DFT results

Compound & Space group & Theory & Zone-centre transverse optical phonon frequency [1/cm] \\
\hline
rock-salt TiN & Fm3̄m, no. 225 & RPBE & 488 \\